DFT results

Task: estimate the r²SCAN+rVV10 result for a wurtzite ZnO(0001) film sandwiched between N-terminated HfN(111) electrodes under short-circuit conditions (8 cation planes thick, rock-salt HfN strained to fit the film, abrupt single-domain model, at the interface that the polarization points toward) (remark: not checked against measurements; an electrode reconstructed).
Answer: Zn(film)–N(electrode) contacts per unit interface area 11.1 per nm², shortest Zn(film)–N(electrode) distance 2.01 Å, interatomic distance averaged over Zn(film)···N(electrode) contacts 2.01 Å, Zn(film)–Hf(electrode) contacts per unit interface area 33.3 per nm², shortest Zn(film)–Hf(electrode) distance 3.47 Å and interatomic distance averaged over Zn(film)···Hf(electrode) contacts 3.48 Å